Calculated properties

formula & space group & case & functional & remark & surface energy per unit area [J m⁻²] \\
\hline
Au3Cu3Ta2Te8 & R3m & (0001) surface & DFT (r2SCAN) & may be polar & 0.47 \\